Calculations on the point defect C_i in 2H-MoSe2 with r2SCAN+rVV10 with HSE06 band edges (remark: a lower state may be missing; such peaks were too low in GaN) yield an emission peak if radiative (hole capture at charge -1) of 0.37 eV.